First-principles data

| compound | space group | case | theory | remark | result |
|---|---|---|---|---|---|
| Sn3Ga3Au2Ir2 | Pm | - | revPBE | doubtful: it includes the strain energy of another functional's geometry | formation energy -0.13 eV per atom |
| Co12La4Ge | Im-3m | - | DFT (PBE) | - | largest spin moment on one atom 1.220 μB |
| L12 Pt3Sc | - | - | AM05 | - | bulk modulus 227 GPa |
| CuLi2TlS2 | P-6m2 | - | DFT (PBEsol) | - | formation energy -0.30 eV per atom |
| Ti | P6/mmm | +1% uniaxial strain along [11-20] | spline MEAM (force field) | - | lowest optical phonon at the zone centre (negative if imaginary) 131.1 cm⁻¹ |
| double perovskite NbYBa2O6 | - | -1% biaxial strain in the (111) plane | DFT (LDA) | doubtful: the result may have an error that comes from the set-up or the analysis | electron effective mass 0.64 electron masses |
| HfTe | P-6m2 | - | DFT (r2SCAN) | - | lowest optical phonon at the zone centre (negative if imaginary) 176.1 cm⁻¹ |
| PbHgSe2 | P-6m2 | - | DFT (LDA) | - | density of states within about 0.2 eV of the Fermi level 0.142 states/eV per atom |
| GaCoCr2 | Fm-3m | at 3 GPa | SevenNet-l3i5 (machine-learned potential) | - | volume 12.2 Å³ per atom |
| Cd4S2SeTe | P3m1 | - | MACE-MPA-0 (machine-learned potential) | - | formation energy -0.58 eV per atom |
| NbTa2TiN4 | P2/m | - | PW91 | - | calculated band gap 0.00 eV |
| ordered PbZnS0.5Se1.5 | Pm | - | DFT (r2SCAN) | - | formation energy -0.68 eV per atom |
| Ir3PtGeSi3 | Pm | +1.6% uniaxial strain along [010] | DFT (PBEsol) | - | lattice constant a 5.474 Å; lattice constant b 3.509 Å; lattice constant c 6.126 Å; density 13.11 g/cm³; mean distance to the nearest neighbour 2.418 Å; shortest distance from Si to its first shell of neighbours 2.392 Å |
| Na2Cr3GaO8 | C2/c | - | PBE+U | - | formation energy -2.11 eV per atom |
| ordered Hf0.5Ti0.5O2 | P-421m | - | MACE-MPA-0 (machine-learned potential) | - | volume 11.7 Å³ per atom |
| Ni2Pd | C2/c | -0.8% biaxial strain in the (010) plane | PW91 | - | magnetic moment 0.55 μB per atom |